We ran HSE06-D3(BJ)//r2SCAN+rVV10 on the etch step (*Si)2(*SiBr)SiBr + HCl(g) → (*Si)2SiBrCl + *SiHBr (HCl breaking the Si-Si dimer bond) on (100) silicon with a 2×1 dimer reconstruction and every dimer atom singly Br-terminated (1.18 nm² supercell) (remark: r2SCAN+rVV10 missed its lab check on barriers) and found that its ΔE‡ relative to the adsorbed reactants is 2.17 eV, its transition state energy ETS referenced to the free reactants is 1.96 eV, its reverse activation barrier is 1.56 eV and its overall reaction barrier, taken as the greatest climb from any state to one after it is 2.17 eV.

We ran HSE06-D3(BJ)//r2SCAN+rVV10 with a CCSD(T) cluster correction on the etch step (*O)3Si(OH) + HCOOH(g) → (*O)2Si(OCHO)(OH) + *OH (HCOOH breaking the Si-O back bond) on amorphous SiO2 slab terminated with OH at an areal density of 4.1 nm⁻² (Si center with Si-O distances of 1.59, 1.62, 1.64 and 1.65 Å before reaction, 1.62 Å bond cleaved, 1.45 nm² simulation cell) (remark: r2SCAN+rVV10 missed its lab check on barriers; one patch of a glass that a learned potential made; one site of one small amorphous model; the saddle may be that of another motion; the surface is metastable, as it has a lower form) and found that its ΔE‡ relative to the adsorbed reactants is 1.48 eV, its transition state energy ETS referenced to the free reactants is 0.58 eV and its reverse activation barrier is 0.13 eV.